Calculated properties

At the r²SCAN level, CaZn5Ga7 in Imm2 shows a resistivity–mean free path product along the worst axis of 13.1 ×10⁻¹⁶ Ω m².
According to r²SCAN, TiNb5 in Cmmm has a resistivity–mean free path product along the worst axis of 7.42 ×10⁻¹⁶ Ω m².